First-principles data

Σ11 (113)[1-10] symmetric tilt grain boundary in diamond-cubic C
functional: r2SCAN meta-GGA
remark: not checked against measurements
work of separation, W_sep: 8.05 J/m²

Σ11 (113)[1-10] symmetric tilt grain boundary in fluorite NiSi2
functional: RPBE
remark: not checked against measurements
work of separation, W_sep: 1.62 J/m²

L12 Al3Sc(111)/L12 Al3Sc(111) interface with 3.5 × 10¹⁴ C atoms/cm², written bottom/top, close-packed rows ∥, the two leads aligned with each other
functional: r2SCAN meta-GGA
remark: this method missed its lab check; an idealized interface; a lower structure may exist
W_sep,min: 2.45 J/m²

Σ37 (743)[-111] symmetric tilt grain boundary in CsCl-type RhAl
functional: r2SCAN meta-GGA
remark: not checked against measurements; the work of separation may be too high; may not be converged; may depend on the cell's size
work of separation, W_sep: 3.34 J/m²

the Σ17 (530)[001] symmetric tilt grain boundary in fcc Ag
functional: RPBE
remark: not checked against measurements
work of separation, W_sep: 0.96 J/m²

Σ83 (992)[1-10] symmetric tilt grain boundary in bcc Mo
functional: r2SCAN meta-GGA
remark: not checked against measurements
work of separation, W_sep: 4.53 J/m²

(11-21) symmetric tilt boundary about the [1-100] axis in hexagonal close-packed Zr
functional: DFT (PBEsol)
remark: not checked against measurements
work of separation, W_sep: 3.59 J/m²

(21-31) twin boundary in AlB2-type TiB2
functional: r2SCAN meta-GGA
remark: not checked against measurements
work of separation, W_sep: 5.12 J/m²

(323) boundary between twin-related β-Sn grains
functional: RPBE
remark: not checked against measurements; a lower structure may exist; may depend on the cell's size; the boundary is a wide layer
work of separation, W_sep: 0.44 J/m²

Σ33(554)[1-10] symmetric tilt GB in fcc Cu
functional: DFT (PBEsol)
remark: not checked against measurements; the work of separation may be too high; may not be converged; may depend on the cell's size
work of separation, W_sep: 2.92 J/m²

junction of two C11b-phase WSi2(110) electrodes with interfacial O at an areal density of 2.8 atoms nm⁻², sequence from the lowest layer up, close-packed atomic rows parallel to each other
functional: r2SCAN meta-GGA
remark: this method missed its lab check; an idealized interface; a lower structure may exist
W_sep,min: 3.38 J/m²

(111) twin interface in monoclinic ZrO2
functional: DFT (PBEsol)
remark: not checked against measurements
work of separation, W_sep: 1.60 J/m²

Σ41 (910)[001] symmetric tilt grain boundary in bcc Ta
functional: DFT (PBEsol)
remark: not checked against measurements; a lower structure may exist
work of separation, W_sep: 4.66 J/m²

the (10-14) twin boundary in WC-type WC
functional: r2SCAN meta-GGA
remark: not checked against measurements; the work of separation may be too high; may not be converged
work of separation, W_sep: 6.15 J/m²

the Σ27 (552)[1-10] symmetric tilt grain boundary in bcc W
functional: DFT (PBEsol)
remark: not checked against measurements
work of separation, W_sep: 5.08 J/m²

junction of two C11b-phase MoSi2(110) electrodes with interfacial Cl at an areal density of 7.1 atoms nm⁻², sequence from the lowest layer up, close-packed atomic rows parallel to each other
functional: DFT (PBEsol)
remark: the same calculation in r2SCAN missed its lab check; an idealized interface
W_sep,min: 0.62 J/m²

Σ27 (552)[1-10] symmetric tilt grain boundary in CsCl-type IrAl
functional: r2SCAN meta-GGA
remark: not checked against measurements; a lower structure may exist; may depend on the cell's size
work of separation, W_sep: 3.23 J/m²

Σ37 (743)[-111] symmetric tilt grain boundary in fcc Al
functional: DFT (PBEsol)
remark: not checked against measurements
work of separation, W_sep: 1.72 J/m²

the Σ17 (530)[001] symmetric tilt grain boundary in CsCl-type NiAl
functional: DFT (PBEsol)
remark: not checked against measurements
work of separation, W_sep: 3.20 J/m²

two CsCl-type RuAl(110) electrodes joined by 3.2 C atoms per nm², sequence from the lowest layer up, close-packed atomic rows parallel to each other
functional: RPBE
remark: the same calculation in r2SCAN missed its lab check; an idealized interface; a lower structure may exist
W_sep,min: 3.58 J/m²

twin boundary parallel to (-203) in β-phase Ga2O3
functional: DFT (PBEsol)
remark: not checked against measurements; may depend on the cell's size
work of separation, W_sep: 1.53 J/m²

the Σ13 (111) twist grain boundary in fcc Rh
functional: DFT (PBEsol)
remark: not checked against measurements; the work of separation may be too high
work of separation, W_sep: 4.18 J/m²

the (22-41)[1-100] symmetric tilt grain boundary in hcp Re
functional: DFT (PBEsol)
remark: not checked against measurements; a lower structure may exist; the work of separation may be too high; may not be converged
work of separation, W_sep: 5.72 J/m²

Σ27 (115)[1-10] symmetric tilt grain boundary in fluorite CoSi2
functional: RPBE
remark: not checked against measurements; may include another fault beside the boundary; a lower structure may exist
work of separation, W_sep: 3.08 J/m²